1. Sc2NbVO8 (I-4m2, tetragonal): DFT (PBEsol) electron effective mass 1.20 m_0
2. ordered Be2MgSe0.5Te2.5 (Cm, monoclinic): DFT (PBEsol) (remark: doubtful) electron effective mass 0.38 m_0
3. CdSnCl6 (P312, trigonal): PBEsol+D3 electron effective mass 0.26 m_0
4. LaLuS3 (Pnma, orthorhombic): DFT (PBEsol) electron effective mass 0.98 m_0
5. Hf2PtNiGe2 (R3m): DFT (PBEsol) (remark: doubtful: two programs disagree under PBEsol) electron effective mass 0.73 m_0
6. C8H12N4 (P-1), -1.2% uniaxial strain along [001]: rVV10 electron effective mass 3.27 m_0
7. C3H9ISn (P21/m, monoclinic): HLE17 (remark: doubtful) electron effective mass 1.17 m_0
8. C18H10Cl2P2 (P21/c, monoclinic): HSE06+D3 electron effective mass 2.88 m_0
9. C4H4Br2 (P-1, triclinic): r²SCAN+D3(BJ) electron effective mass 1.32 m_0
10. SrMg2Bi2O8 (R-3, rhombohedral): mBJ electron effective mass 0.57 m_0
11. SiC (P3m1), +2% biaxial strain in the (11-20) plane, other dimensions held: revTPSS electron effective mass 0.34 m_0 [experiment: unstrained SiC (alpha, wurtzite, P63mc): electron mass 0.6 m_e (300 K)]
12. n-butane (C4H10), at a pressure of 4 GPa: r²SCAN+D3(BJ) (remark: doubtful) electron effective mass 1.88 m_0
13. ordered In0.5Ga0.5S0.25Se0.75 (Pm, monoclinic), -1.2% (001) biaxial strain: EV93 electron effective mass 0.23 m_0
14. SnWO5 (C2, monoclinic), +1% uniaxial strain parallel to [010]: r2SCAN meta-GGA electron effective mass 1.32 m_0
15. GdNbO4 (C2/c, monoclinic), uniaxial [010] strain of +2%, laterally clamped: r2SCAN meta-GGA (remark: doubtful) electron effective mass 1.22 m_0
16. SnZrBr6 (C2/m, monoclinic): r²SCAN+D3(BJ) (remark: doubtful) electron effective mass 1.18 m_0
17. AlGaS2Se (Cmc21, orthorhombic), +1.6% (010) biaxial strain: r²SCAN+D3(BJ) electron effective mass 0.43 m_0
18. Lu4Sn3PbO14 (R-3m, rhombohedral): DFT (PBEsol) electron effective mass 0.33 m_0
19. CaK2Se2 (P-3m1, trigonal), +1.6% (10-10) biaxial strain, out-of-plane dimension fixed: DFT-LDA electron effective mass 0.24 m_0
20. ordered RbTe0.75Se0.25 (Pm, monoclinic), +3% (001) biaxial strain, out-of-plane dimension fixed: HSE06 hybrid DFT electron effective mass 0.73 m_0
21. Cu2CdSiSe4 (I-42m): rSCAN electron effective mass 0.10 m_0
22. AuRhO2 (R-3m, rhombohedral), [1-100], [0001] shear strain component = +5.4%: TASK (remark: doubtful) electron effective mass 0.52 m_0
23. RbBrF (I4/mmm, tetragonal): HSE06 hybrid DFT electron effective mass 1.13 m_0
24. MgZn5Se2Te4 (P3m1, trigonal): r2SCAN meta-GGA electron effective mass 0.15 m_0